DFT results

RPBE on rescaled r2SCAN geometries gives a suspended 1.2 nm diameter [100]-oriented nanowire of TaP in I41md (24 atoms per unit cell, composition Ta12P12, competing magnetic state with local moments up to 0.3 μ_B summing to 0.02 μ_B) (remark: functionals differ widely on its moments) an energy per 24-atom cell relative to the spin state with moments of up to 0.23 μB summing to 0.48 μB of 0.018 eV.